Simulation summary

Crystal; Case; Theory; Remark; Result
a-SiO₂ with an OH site density of 4.1 sites/nm²; "reaction O-H* + InCp → O-In* + CpH (InCp = (cyclopentadienyl)indium) at a full inhibitor layer of (dimethylamino)trimethylsilane (bound by SiMe3(NMe2) + H* → SiC3H9* + C2H7N; 2.8 per nm²), less one molecule per cell,, surface cell area 1.45 nm²"; r²SCAN+rVV10; "one patch of a glass that a learned potential made; the slab has a lower form"; "interatomic distance between the reacting hydrogen and carbon atoms at the transition state 1.40 angstrom; interatomic distance between the reacting indium and oxygen atoms at the transition state 2.29 angstrom; interatomic distance between the reacting oxygen and hydrogen atoms at the transition state 1.24 angstrom; shortest reacting In–C distance at the TS (of 5) 2.79 angstrom; longest reacting In–C bond distance in the transition-state structure, of 5 3.45 angstrom"
β-Si3N4(0001) with 6.0 OH and 6.0 NH per nm²; "reaction O-H* + Ru(tmm)(CO)3 → O-Ru(CO)3(tmm·H)* (Ru(tmm)(CO)3 = tricarbonyl(trimethylenemethane)ruthenium) at a full inhibitor layer of bis(dimethylamino)dimethylsilane (bound by SiMe2(NMe2)2 + H* → SiC4H12N* + C2H7N; 2.0 per nm²), less one molecule per cell,, 1.50 nm² cell"; r²SCAN+rVV10; the slab has a lower form; "interatomic distance between the reacting hydrogen and carbon atoms at the transition state 1.20 angstrom; interatomic distance between the reacting ruthenium and oxygen atoms at the transition state 3.00 angstrom; interatomic distance between the reacting oxygen and hydrogen atoms at the transition state 1.61 angstrom; interatomic distance between the reacting ruthenium and carbon atoms at the transition state 2.55 angstrom"
a-HfO₂ with an OH site density of 6.7 sites/nm²; "reaction O-H* + Ru(EtCp)2 → O-Ru(EtCp)* + EtCpH (Ru(EtCp)2 = bis(ethylcyclopentadienyl)ruthenium) at a full inhibitor layer of trimethoxy(propyl)silane (bound by Si(nPr)(OMe)3 + H* → SiC5H13O2* + CH4O; 2.5 per nm²), less one molecule per cell,, surface cell area 1.19 nm²"; r²SCAN+rVV10; "a surface atom is drawn up, over an unknown barrier; an unconfirmed saddle; one patch of a glass that a learned potential made"; "interatomic distance between the reacting hydrogen and carbon atoms at the transition state 1.27 angstrom; interatomic distance between the reacting ruthenium and oxygen atoms at the transition state 2.06 angstrom; interatomic distance between the reacting oxygen and hydrogen atoms at the transition state 1.35 angstrom; shortest reacting Ru–C distance at the TS (of 5) 2.23 angstrom; longest reacting Ru–C bond distance in the transition-state structure, of 5 3.00 angstrom"
a-Al₂O₃ with an OH site density of 7.2 sites/nm²; "reaction O-H* + AlMe2(OiPr) → O-AlMe(OiPr)* + CH4 (AlMe2(OiPr) = isopropoxodimethylaluminium) at a full inhibitor layer of aniline (bound by aniline + OH* → C6H6N* + H2O; 4.5 per nm²), less one molecule per cell,, surface cell area 1.11 nm²"; r²SCAN+rVV10; "an unconfirmed saddle; one patch of a glass that a learned potential made; other bonds change too; the slab has a lower form"; "interatomic distance between the reacting hydrogen and carbon atoms at the transition state 1.47 angstrom; interatomic distance between the reacting aluminum and oxygen atoms at the transition state 1.99 angstrom; interatomic distance between the reacting oxygen and hydrogen atoms at the transition state 1.23 angstrom; interatomic distance between the reacting aluminum and carbon atoms at the transition state 2.12 angstrom"